PBEsol gives Ru2PtCu2Al3 intermetallic (Cmm2, #35) a formation energy of -0.33 eV/atom.
r2SCAN gives ZrSnPt6 intermetallic (Fm-3m, #225) a formation energy of -0.72 eV/atom.
rVV10 predicts that Li2CdZnAs2 (lithium cadmium zinc arsenide) (R3m, #160) has a formation energy of -0.47 eV/atom.
LDA gives Al3As2In2Sb3 (R3m, #160) a formation energy of -0.21 eV/atom.